Simulation summary

According to PBEsol, CdSnO$_{2}$ (I4mm, No. 107) (using the MgSnO$_{2}$ cell parameters) has a calculated minimum direct band gap of 0.956 eV. At the PBE level, hafnia (P4$_{2}$/nmc, No. 137) (sheared by +4.5% between the [100] and [001] axes) shows a mean nearest-neighbour (NN) spacing of 2.054 Å, a shortest O–neighbor distance in the first coordination shell of 2.049 Å and a first-shell O bond distance (max.) of 2.073 Å. At the PBEsol level, orthorhombic perovskite BTO shows a lowest zone-center optical phonon frequency (negative if imaginary) of -73.84 1/cm, an ε$_{∞}$ (isotropic average) of 6.136 and a n$_{avg}$ (long-wavelength limit, mean over directions) of 2.477. Experimentally, it has a refractive index of 2.395 (orthorhombic, at 589 nm, least principal value). Experimentally, BaTiO3 (P4mm) has an electronic permittivity of 5.8 (from n squared). According to PBE, Y2InN3 (Immm) has a bulk modulus B of 155 GPa.